Simulation summary

GGA-PBEsol predicts that strontium metagermanate (SrGeO<sub>3</sub>) [No. 155] (at 20 GPa) has a hole mass (harmonic mean over directions) of 2.050 m_e.

GGA-PBEsol predicts that a sheet of indium(II) sulfide (InS) has a hole mass (harmonic mean over directions) of 5.035 m_e.

mBJ predicts that CdZnMg<sub>4</sub>O<sub>6</sub> [No. 6] (-1% isotropic strain within the (001) plane) has a hole mass (harmonic mean over directions) of 1.652 m_e.

optB86b-vdW gives CdInAlO4 [Imma] (+3% biaxial strain in the (001) plane) a hole mass (harmonic mean over directions) of 1.368 m_e.

GGA-PBE predicts that HfO2 [Pca21] (-2% biaxial strain in the (001) plane) has a hole mass (harmonic mean over directions) of 2.086 m_e, an energy relative to the unstrained cell of 13.72 meV/atom and a mean in-plane stress, positive in tension of -9.761 GPa.

r²SCAN predicts that Ti<sub>3</sub>ZrO<sub>8</sub> [No. 115] (at 16 GPa) (remark: doubtful) has a hole mass (harmonic mean over directions) of 1.679 m_e.

WC gives scheelite-type strontium tungsten oxide (-4.5% isotropic strain within the (001) plane) a hole mass (harmonic mean over directions) of 2.165 m_e.

GGA-PBEsol gives hafnium zirconate (HfZrO<sub>4</sub>) [No. 7] a hole mass (harmonic mean over directions) of 1.918 m_e.

GGA-PBE gives scandium orthoniobate (ScNbO<sub>4</sub>) [No. 119] a hole mass (harmonic mean over directions) of 1.899 m_e.

GLLB-SC gives GaLiCs<sub>2</sub>H<sub>4</sub>F<sub>2</sub> [No. 12] (uniaxial [001] strain of +2%) (remark: doubtful) a hole mass (harmonic mean over directions) of 1.573 m_e.

r2SCAN+rVV10 predicts that K<sub>2</sub>SbNbO<sub>6</sub> [No. 6] ([100], [010] shear strain component = +3%) (remark: doubtful) has a hole mass (harmonic mean over directions) of 1.264 m_e.

GGA-PBE predicts that Zn<sub>5</sub>CdS<sub>3</sub>Se<sub>3</sub> [No. 8] (-0.5% isotropic strain within the (001) plane) has a hole mass (harmonic mean over directions) of 0.338 m_e.